Computed values

| formula | space group | system | measured | theory | result |
|---|---|---|---|---|---|
| I3 N3 Ti2 Zr1 | Pmm2 | spin-unpolarized | - | r²SCAN+rVV10 | mean atomic volume 22.0 Å^3/atom |
| O9 P4 | R-3 | - | - | r²SCAN+D4 | ρ 2.60 g/cc; energy relative to the most stable decomposition products 61 meV/atom |
| Mg1 P3 Y4 | P6_3/mmc | - | - | r2SCAN | mean atomic volume 25.6 Å^3/atom |
| Br3 Lu1 | R-3 | - | - | HSE06+D3 | mean atomic volume 31.8 Å^3/atom |
| Ag1 Au1 I4 | P2/c | - | - | PBE | calculated bandgap 0.26 eV |
| Ba2 F1 K1 O4 Si1 | I4/mcm | - | - | the learned potential PET-MAD, at its own relaxed structure and not DFT's | MLIP-optimized volume 16.60 Å^3/atom; formation energy (MLIP relaxation, no DFT) -3.169 eV atom⁻¹; E_hull (ML potential only, no DFT relaxation) 36 meV/atom |
| TaSb2 | C2/m | - | - | PBE | magnetic moment per atom 0.00 μB/atom |
| Ga1 Li1 S2 | I-42d | - | Ga1 Li1 S2 (Pna21): band gap = 4.15 eV | HSE06 | calculated bandgap 4.27 eV |
| Cr2 Mn2 O11 Sr4 | I4mm | - | - | r2SCAN | maximum local moment m_max 2.94 Bohr magnetons; net magnetization 0.34 T; magnitude of the spin polarization at the Fermi level 29 %; E(lowest non-FM order) − E(FM) -74 meV per magnetic atom |
| Ba2 Er1 In1 S2 Se3 | Cmc2_1 | - | - | PBE | formation energy -1.69 eV atom⁻¹ |
| Cs1 Hg1 Lu1 Te3 | Cmcm | - | - | r2SCAN | mean atomic volume 37.4 Å^3/atom |
| Hf2PbC MAX phase | - | - | - | r2SCAN | ρ 13.32 g/cc; cohesive energy 6.51 eV atom⁻¹; Fermi-level density of states 0.36 per eV per atom |
| Ba1 Li1 Sb1 | P6_3/mmc | - | - | HSEsol | calculated minimum direct energy gap 1.35 eV; ρ 4.76 g/cc; energy relative to the most stable decomposition products -68 meV/atom |
| NaSr2TcO6 | P21/c | - | - | G₀W₀@r²SCAN | G0W0-corrected r2SCAN minimum direct band gap 3.10 eV; offset of the smallest direct gap above the band gap in G0W0 starting from r2SCAN 0.08 eV |
| FrRbHfF6 | Cm | - | - | r2SCAN | magnetic moment per atom 0.00 μB/atom |
| La2 Mg1 Pd2 | P4/mbm | - | - | PBE | mean atomic volume 25.3 Å^3/atom |